First-principles data

At the WC level, CdZnS2 [P3m1, #156] ((0001) in-plane biaxial strain of +2%) shows a calculated band gap of 1.2 eV.